Simulation summary

Task: estimate the DFT-HSE06 result for a Cr interstitial in silicon (charge +1, spin 5/2, about Td symmetry, nucleus: Si with 4 Si at 2.35 to 2.36 Å, 5.95 Å from the atom with the most spin, mean of 12 alike).
Answer: atomic spin population (Voronoi partitioning) 0.005 electrons, atomic s spin population ρ<sub>s</sub> (PAW sphere) 0.001 electrons and l = 1 component of the spin population in the atom's PAW sphere 0.002 electrons

Task: estimate the DFT (LDA) result for a 180°-twisted SnS<sub>2</sub> bilayer with AbC CbA stacking (anion sites in capitals, lowest plane first, at a biaxial strain of +4%) (remark: not checked against measurements).
Answer: total energy relative to the AbC AcB stacking 106.51 meV per unit cell and vertical separation between the closest atomic planes of neighboring layers 3.683 Å

Task: estimate the transition-state theory on r2SCAN-D4//PBE0-D3(BJ) result for the gas-phase reaction SnH3(iPr) → SnH4 + propene (remark: not checked against measurements).
Answer: lg(k∞/s⁻¹) at T = 200 °C -22.7, lg(k∞/s⁻¹) at T = 300 °C -16.3 and lg(k∞/s⁻¹) at T = 400 °C -11.9

Q: What does DFT-r2SCAN give for H at an interstitial site in amorphous In-Ga-Zn oxide (In:Ga:Zn = 1:3:6 at. ratio) (charge -1, H bonded to an O whose neighbours are Ga at 2.00 Å, Zn at 2.10 Å, Zn at 2.15 Å, next O at 1.75 Å from the H) (remark: a learned potential made the glass; this method's wavenumbers just missed their lab check)?
A: The harmonic O–H stretch wavenumber is 3266 cm-1, the O–H bond length is 0.987 Å and the net atomic charge of H from Bader analysis is 0.62 e.